We ran r2SCAN on r2SCAN+rVV10 geometries on a C atom (bonded to 3 C) of intact adsorbed Pt(MeCp)Me3 on bare cubic TaN(100), distorted (coverage 0.65 per nm²) (remark: the thin slab distorts; the surface is metastable, as it has a lower form; partly dissociated, with a bond stretched by over 18%) and found that its initial-state Bader charge of C (no core hole) is -0.07 e, its final-state partial charge on C from Bader analysis, including the charge of the core hole is -1.21 e and its change in adsorbate Bader electron population from the ground state to the core-hole state (overestimates electron transfer) is 0.64.
We ran DFT (r2SCAN) on Al replacing Si complexed with a C self-interstitial in 4H-SiC (4H polytype, charge +3, on the Si site with 4 C at 1.88 to 1.89 Å, atom: C with 2 C at 1.32 to 1.35 Å and 1 Al at 2.03 Å, part of the defect) and found that its ground-state partial charge on carbon from Bader analysis is -0.97 e.
When a C atom (bonded to 2 H, O and C) of intact adsorbed EtOH on fluorine-terminated anatase TiO2(101) with 5.2 terminal and 5.2 bridging F atoms per square nanometre (coverage 0.86 per nm²) is calculated with r2SCAN on r2SCAN+rVV10 geometries, the initial-state Bader charge of C (no core hole) is 0.48 e, the final-state partial charge on C from Bader analysis, including the charge of the core hole is -0.58 e and the change in adsorbate Bader electron population from the ground state to the core-hole state (overestimates electron transfer) is 0.14.
We ran DFT (r2SCAN) on C bound to the Nb vacancy in NbN (No. 187) (C next to 1 N, host N displaced off the lattice sites) and found that its net Bader charge of carbon is -0.41 e and its QTAIM atomic basin volume of C is 7.7 Å³.
We ran r2SCAN on r2SCAN+rVV10 geometries on a C atom (in CH3O; bonded to 3 H and O) of reacted MeOH (split into CH3O (on C) and H (on C)) on clean diamond(100)-(2×1) surface with symmetric dimers (coverage 0.99 per nm²) (remark: other products may be lower) and found that its initial-state Bader charge of C (no core hole) is 0.47 e, its final-state partial charge on C from Bader analysis, including the charge of the core hole is -0.57 e and its change in adsorbate Bader electron population from the ground state to the core-hole state (overestimates electron transfer) is 0.21.
When a C atom (in CH3; bonded to 3 H, and to Pt of the surface) of the adsorbed product of the step OMe* → O* + CH3* (earlier: OMe is adsorbed alone) on uncovered (111) face of platinum (coverage 0.94 per nm²) is calculated with r2SCAN on r2SCAN+rVV10 geometries (remark: the program warned about the relaxation's electronic state; the product may have lower forms), the initial-state Bader charge of C (no core hole) is -0.15 e, the final-state partial charge on C from Bader analysis, including the charge of the core hole is -1.04 e and the change in adsorbate Bader electron population from the ground state to the core-hole state (overestimates electron transfer) is 0.77.
We ran r2SCAN on r2SCAN+rVV10 geometries on a C atom (bonded to 2 H and 2 C; one of 2 alike) of intact adsorbed (benzene)(1,3-cyclohexadiene)ruthenium on uncovered (0001) face of ruthenium (coverage 0.99 per nm²) (remark: partly dissociated, with a bond stretched by over 18%; the hole is probably overscreened in this small cell; a charge-transfer final state, so the main line may lie higher) and found that its final-state partial charge on C from Bader analysis, including the charge of the core hole is -1.04 e and its change in adsorbate Bader electron population from the ground state to the core-hole state (overestimates electron transfer) is 0.83.
We ran r2SCAN on r2SCAN+rVV10 geometries on a C atom (in C8H23N2Si; bonded to 3 H and C; one of 4 alike) of reacted SiH2(NEt2)2 (turned into C8H23N2Si (with H from the slab, on Ga and O)) on amorphous InGaZnO4 with 6.9 OH per nm² (coverage 0.43 per nm²) (remark: one small patch, and a learned potential made the glass; the surface is metastable, as it has a lower form; other products may be lower) and found that its initial-state Bader charge of C (no core hole) is -0.08 e, its final-state partial charge on C from Bader analysis, including the charge of the core hole is -1.13 e, its change in adsorbate Bader electron population from the ground state to the core-hole state (overestimates electron transfer) is 0.09 and its initial-state C 1s CLS range over like atoms (max − min) is 0.20 eV.